Computed values

## VKAs in P4/nmm, No. 129
DFT (LDA) results
density of states within about 0.2 eV of the Fermi level: 0.854 states/eV per atom

## MnP-type platinum silicide, -1% biaxial strain in the (001) plane
DFT-PBEsol results
density of states within about 0.2 eV of the Fermi level: 0.248 states/eV per atom

## Ti2YLaS6 in Fm-3m, No. 225
revPBE results
density of states within about 0.2 eV of the Fermi level: 0.468 states/eV per atom

## cobalt aluminide in R-3m, No. 166
DFT (LDA) results
density of states within about 0.2 eV of the Fermi level: 1.032 states/eV per atom
mean Fermi velocity: 3.197 10⁵ m/s
spin polarisation near the Fermi level: -13.02 %
largest spin moment on one atom: 0.499 μB

## CrMo3N4 in P-3m1, No. 164
PBE+rVV10L results
density of states within about 0.2 eV of the Fermi level: 0.569 states/eV per atom

## TiS2 in P-3m1
PBE+D3(BJ) results
density of states within about 0.2 eV of the Fermi level: 0.179 states/eV per atom
mean Fermi velocity: 3.292 10⁵ m/s
shear modulus (Hill average): 35.58 GPa
Young's modulus (Hill average): 84.84 GPa
elastic constant C11: 147.7 GPa
elastic constant C12: 28.61 GPa

## AlCuNiCo in I-4m2, No. 119
DFT (LDA) results
density of states within about 0.2 eV of the Fermi level: 1.234 states/eV per atom
mean Fermi velocity: 1.777 10⁵ m/s
spin polarisation near the Fermi level: -51.93 %
largest spin moment on one atom: 0.494 μB

## PtWS2Se2 in P3m1, No. 156
rev-vdW-DF2 results
remark: doubtful
density of states within about 0.2 eV of the Fermi level: 0.176 states/eV per atom

## Ti2Ta2NbCo5 in P4/mmm, +1.5% biaxial strain in the (110) plane
DFT-r2SCAN results
density of states within about 0.2 eV of the Fermi level: 1.052 states/eV per atom

## ordered Zr0.25Ti0.75Si in Pm, No. 6, -0.5% biaxial strain in the (001) plane
DFT (LDA) results
density of states within about 0.2 eV of the Fermi level: 0.299 states/eV per atom
energy relative to the unstrained cell: 0.921 meV/atom
mean in-plane stress, positive in tension: -1.517 GPa

## palladium in Fm-3m, No. 225
DFT-PBE results
density of states within about 0.2 eV of the Fermi level: 2.250 states/eV per atom
mean Fermi velocity: 2.679 10⁵ m/s

## NiFeGe2 in Pmc2_1, No. 26, -2.25% biaxial strain in the (001) plane
WC results
density of states within about 0.2 eV of the Fermi level: 0.732 states/eV per atom
spin polarisation near the Fermi level: -49.58 %
largest spin moment on one atom: 1.118 μB

## SnAlNiMn in F-43m, No. 216, on the lattice of MnNiGaSn
PW91 results
density of states within about 0.2 eV of the Fermi level: 0.582 states/eV per atom
mean Fermi velocity: 3.502 10⁵ m/s
spin polarisation near the Fermi level: -28.40 %
largest spin moment on one atom: 3.709 μB

## VSn2S6 in P-3m1, +2% biaxial strain in the (0001) plane, other dimensions held
DFT (LDA) results
density of states within about 0.2 eV of the Fermi level: 0.385 states/eV per atom
spin polarisation near the Fermi level: 83.40 %
largest spin moment on one atom: 1.492 μB

## NiPtCoFe in Pmmm, No. 47, -1% biaxial strain in the (001) plane
DFT-PBE results
density of states within about 0.2 eV of the Fermi level: 0.680 states/eV per atom
spin polarisation near the Fermi level: -45.38 %
largest spin moment on one atom: 2.893 μB
energy relative to the unstrained cell: 2.580 meV/atom
mean in-plane stress, positive in tension: -3.269 GPa

## PdNiSi2 in Pmn21, -3% biaxial strain in the (100) plane
DFT (LDA) results
density of states within about 0.2 eV of the Fermi level: 0.241 states/eV per atom

## WReTe4 in P-6m2
DFT (LDA) results
density of states within about 0.2 eV of the Fermi level: 0.632 states/eV per atom
largest spin moment on one atom: 0.000 μB

## AlNi2As in Pmc2_1, No. 26, -3% biaxial strain in the (010) plane
AM05 results
density of states within about 0.2 eV of the Fermi level: 0.362 states/eV per atom
energy relative to the unstrained cell: 13.30 meV/atom
mean in-plane stress, positive in tension: -5.820 GPa

## Ru2ScRbO6 in I-42m, No. 121, on the lattice of KScRu2O6
DFT-r2SCAN results
density of states within about 0.2 eV of the Fermi level: 0.523 states/eV per atom

## TaRuNiAl in P4mm
DFT-r2SCAN results
density of states within about 0.2 eV of the Fermi level: 0.855 states/eV per atom
mean Fermi velocity: 3.154 10⁵ m/s

## VCuSSe in Pmm2, No. 25, +1% biaxial strain in the (001) plane
AM05 results
density of states within about 0.2 eV of the Fermi level: 0.438 states/eV per atom
mean Fermi velocity: 2.492 10⁵ m/s
spin polarisation near the Fermi level: 99.90 %
largest spin moment on one atom: 1.893 μB

## Si5C3Ge2 in Imm2, No. 44, +1% biaxial strain in the (001) plane
SCAN results
density of states within about 0.2 eV of the Fermi level: 0.101 states/eV per atom

## Ru2LaRbO6 in P4/mmm, No. 123
DFT-r2SCAN results
density of states within about 0.2 eV of the Fermi level: 0.326 states/eV per atom
spin polarisation near the Fermi level: -63.74 %
largest spin moment on one atom: 1.400 μB

## CsCl-type AlIr, at 2 GPa
revTPSS results
remark: doubtful
density of states within about 0.2 eV of the Fermi level: 0.217 states/eV per atom